First-principles data

BIr3Zr (Pm-3m) was studied in PET-OMat-S (machine-learned potential), where its bulk modulus B equals 250 GPa. Within DFT-PBEsol, Rb (rubidium) (I4/mmm) is found to have a bulk modulus B of 3 GPa. Experiment gives Rb (phase not stated) a bulk modulus of 2.6 GPa (single crystal, 80 K, derived from single-crystal elastic constants). OPtTi3 (Pm-3m) was studied in SevenNet-0 (machine-learned potential), where its bulk modulus B equals 174 GPa. Within DFT-PBEsol, MoTi (Pmmn) is found to have a bulk modulus B of 179 GPa. Within rVV10, Cl12OsS2 (C2/m) is found to have a bulk modulus B of 11 GPa. Within MACE-MPA-0 (machine-learned potential), FeRhZr2 (P4/mmm) is found to have a bulk modulus B of 141 GPa. BaPt3Si (P4/nmm) was studied in SevenNet-0 (machine-learned potential), where its bulk modulus B equals 101 GPa. Within SevenNet-l3i5 (machine-learned potential), CsAcS2 (P63/mmc) is found to have a bulk modulus B of 30 GPa.